Crystal & Space group & Method & Remark & Result \\
\hline
bismuth monosulfide & Pnma, orthorhombic & r2SCAN+rVV10 & - & C11 35.5 GPa; C12 15.1 GPa; C13 19.1 GPa; C22 55.6 GPa; C23 36.0 GPa; C33 40.6 GPa \\
Sr16V8O31 & P1, triclinic & r2SCAN+U & - & C24 -3.1 GPa; C25 0.5 GPa; C26 1.8 GPa; C34 -4.7 GPa; C35 0.8 GPa; C36 -0.4 GPa \\
Ca3LaIr2 & C2/m, monoclinic & r2SCAN meta-GGA & - & C46 -1.9 GPa \\
Ag2Bi & Fd-3m, cubic & r2SCAN meta-GGA & - & C11 103 GPa; C12 69.3 GPa; C44 24.7 GPa \\
In2ThBr6 & C2/c, monoclinic & r2SCAN+rVV10 & - & C11 32.0 GPa; C12 11.5 GPa; C13 12.0 GPa; C22 39.0 GPa; C23 13.8 GPa; C33 45.9 GPa \\
Mn2Pd3Au4 & C2/m, monoclinic & r2SCAN meta-GGA & - & C11 209 GPa; C12 132 GPa; C13 110 GPa; C22 190 GPa; C23 135 GPa; C33 215 GPa \\
Ca2RhAuN & P4/mmm, tetragonal & r2SCAN meta-GGA & - & C11 134 GPa; C12 30.8 GPa; C13 49.5 GPa; C33 344 GPa; C44 31.6 GPa; C66 32.6 GPa \\
EuIr4B4 & P42/n, tetragonal & r2SCAN meta-GGA & - & C16 29.3 GPa \\
Pt7Zn12 & Pbam & r2SCAN meta-GGA & - & C44 59.8 GPa; C55 64.1 GPa; C66 32.5 GPa \\
Zn3MnFe8O16 & P-4m2, tetragonal & r2SCAN+U & - & C11 291 GPa; C12 105 GPa; C13 147 GPa; C33 250 GPa; C44 91.4 GPa; C66 50.2 GPa \\
Mn3Pd12Bi & P4/mmm & r2SCAN meta-GGA & - & C11 204 GPa; C12 134 GPa; C13 136 GPa; C33 197 GPa; C44 73.1 GPa; C66 70.9 GPa \\
zinc metatitanate & R-3c, rhombohedral & r2SCAN meta-GGA & - & C11 408 GPa; C12 193 GPa; C13 135 GPa; C33 290 GPa; C44 101 GPa; C14 -19.1 GPa \\
Y2PtSi2 & C2/m & r2SCAN meta-GGA & - & C11 201 GPa; C12 81.7 GPa; C13 62.0 GPa; C22 203 GPa; C23 62.1 GPa; C33 190 GPa \\
TiPdZnAl & F-43m, cubic & r2SCAN meta-GGA & - & C11 161 GPa; C12 139 GPa; C44 87.0 GPa \\
PdTe2Se4 & Cmmm, orthorhombic & r2SCAN+rVV10 & - & C11 64.5 GPa; C12 26.5 GPa; C13 45.1 GPa; C22 89.4 GPa; C23 26.4 GPa; C33 75.1 GPa \\
La2Y3Rh2 & C2/m, monoclinic & r2SCAN meta-GGA & - & C11 68.9 GPa; C12 33.2 GPa; C13 26.3 GPa; C22 88.0 GPa; C23 26.4 GPa; C33 73.5 GPa \\
Nb5Pd4Si4 & I4/m, tetragonal & r2SCAN meta-GGA & - & C11 310 GPa; C12 112 GPa; C13 169 GPa; C33 281 GPa; C44 116 GPa; C66 83.6 GPa \\
Sc3CuSi3 & C2/m, monoclinic & r2SCAN meta-GGA & - & C46 4.8 GPa \\
Sc2Rh4GaGe & P4/mmm & r2SCAN meta-GGA & elastically unstable & C11 279 GPa; C12 108 GPa; C13 157 GPa; C33 244 GPa; C44 81.4 GPa; C66 -20.6 GPa \\
Cs3RhCl6 & C2/m, monoclinic & r2SCAN+rVV10 & - & C11 31.6 GPa; C12 8.2 GPa; C13 18.5 GPa; C22 31.4 GPa; C23 20.4 GPa; C33 28.3 GPa \\
ScIn2S4 & Imma, orthorhombic & r2SCAN meta-GGA & - & C11 81.9 GPa; C12 43.9 GPa; C13 49.6 GPa; C22 89.4 GPa; C23 62.6 GPa; C33 87.1 GPa \\
La2Rh4AuSb3 & P-4m2 & r2SCAN meta-GGA & - & C11 167 GPa; C12 83.1 GPa; C13 123 GPa; C33 169 GPa; C44 42.5 GPa; C66 20.2 GPa \\
KFe2(HSeO3)(SeO3)3 & P2 & r2SCAN+U & - & C11 67.6 GPa; C12 31.4 GPa; C13 18.3 GPa; C22 108 GPa; C23 21.7 GPa; C33 91.4 GPa \\
ZrOsGe & P-62m & r2SCAN meta-GGA & - & C11 361 GPa; C12 137 GPa; C13 157 GPa; C33 297 GPa; C44 114 GPa \\